Formula; Case; Functional; Remark; Zn 1s binding energy shift in the initial-state approximation, relative to the Zn mean in the pristine film [eV]; ΔE_B(Zn 1s, initial state) with respect to the same site in the defect-free cell [eV]
amorphous Ga-Zn mixed oxide with a molar Ga-to-Zn ratio of 1:5; "Zn atom (with a share of the trapped electrons; neighbours O at 1.98, 2.04 and 2.09 Å; nearest metal Zn at 2.44 Å; 2.46 Å from the defect) at interstitial H (charge -1; as a hydroxyl; nearest metals Zn at 2.4 Å, Zn at 2.5 Å, Zn at 2.5 Å, Zn at 2.8 Å and Zn at 3.1 Å)"; r2SCAN meta-GGA; "not checked against measurements; a learned potential made the glass; it may ionize in a larger cell; metals trap two of the electrons, and in HSE06 such forms are almost never as stable as charge +1; without the cell's charged background, about 0.2 eV higher per unit of positive charge; with the core hole its sign may differ"; 0.30; 0.47
amorphous In-Zn mixed oxide with a molar In-to-Zn ratio of 1:3; "Zn atom (bonded to 4 O; 3.03 Å from the defect) at an O vacancy (charge +2; the missing O was bonded to 4 Zn; nearest metals Zn at 1.5 Å, Zn at 1.9 Å, Zn at 2.8 Å, Zn at 2.9 Å and Zn at 3.0 Å)"; r2SCAN meta-GGA; "not checked against measurements; a learned potential made the glass; includes a lasting rearrangement of the glass; without the cell's charged background, about 0.2 eV higher per unit of positive charge; with the core hole its sign may differ"; 0.10; 0.44